(110)-oriented Sc2MgGa2 surface [P4/mbm], terminated by half a layer of Mg over Sc; r²SCAN; workfunction 3.60 eV
(0001)-oriented V2CP MAX phase surface, terminated by V over C; r²SCAN; workfunction 4.46 eV
(011)-oriented NbFeGe surface [Amm2], terminated by half a layer of Fe over NbFeGe; r²SCAN; workfunction 4.29 eV
(011)-oriented Yb3Pd2Ga9 surface [Immm], terminated by YbGa over Pd; r²SCAN; workfunction 3.46 eV
L12 Pt3Zn [Pm-3m], (110) surface, ending in half a plane of PtZn over 2 Pt; r²SCAN; workfunction 5.12 eV
(111)-oriented ThRu2 surface [Fd-3m], terminated by half a layer of Th over 3 Ru; r²SCAN; workfunction 2.92 eV
(111)-oriented TiRuRhGa surface [F-43m], terminated by Ga over Ru; r²SCAN; workfunction 4.90 eV
(100)-oriented PuGa6 surface [P4/nbm], terminated by half a layer of PuGa2 over 2 Ga; r²SCAN; workfunction 3.98 eV
(103)-oriented Sr5BiNi2O10 surface [I4/mmm], terminated by Ni over O; r²SCAN; workfunction 3.39 eV
(111)-oriented Ag2GaSbTe4 surface [Fmm2], terminated by Ag over Te; r2SCAN+rVV10; workfunction 4.24 eV
(11-1)-oriented Cu2HgGeSe3S surface [Cm], terminated by S over Cu; r²SCAN; workfunction 6.01 eV
(11-1)-oriented Cu2HgSiTeS3 surface [Cm], terminated by half a layer of Hg over S; r²SCAN; workfunction 4.76 eV
(40-1)-oriented InCr5Se8 surface [Cm], terminated by Se over Cr, Se, 2 Se, Cr and In; r²SCAN; workfunction 5.40 eV
Ca3GaO [Pm-3m], (100) surface, ending in Ca2O over CaGa; r²SCAN; workfunction 2.39 eV
(001)-oriented Ti surface [Fmmm], terminated by Ti over Ti; r²SCAN; workfunction 4.08 eV; vs experimental value: Ti (P63/mmc): work function 4.14 eV (contact potential)
(100)-oriented YCu4Au surface [F-43m], terminated by half a layer of Cu over Y; r²SCAN; workfunction 3.65 eV
(111)-oriented full-Heusler LuNi2Sn surface, terminated by half a layer of Lu over Ni; r²SCAN; workfunction 2.88 eV
(100)-oriented Li2PtSb surface [F-43m], terminated by LiPt over LiSb; r²SCAN; workfunction 3.33 eV
LaZn2Al [Cmcm], (001) surface, ending in Zn over LaAl; r²SCAN; workfunction 3.84 eV
(011)-oriented Sc3Mg4Al surface [Immm], terminated by Mg over Sc and Al; r²SCAN; workfunction 3.65 eV
(101)-oriented LaRuGe3 surface [I4mm], terminated by La over Ge; r²SCAN; workfunction 2.50 eV
(110)-oriented PtSi surface [P4/nmm], terminated by PtSi over PtSi; r²SCAN; workfunction 4.90 eV; vs experimental value: PtSi (Pnma): work function 5.4 eV (approximate mid-value of reported values)
Sr2PtSn2 [C2/m], (010) surface, ending in Sr2PtSn2 over Sr2PtSn2; r²SCAN; workfunction 3.30 eV
Cu5Zn2Ga2 [C2/m], (31-2) surface, ending in Cu5Zn2Ga2 over Cu5Zn2Ga2; r²SCAN; workfunction 4.74 eV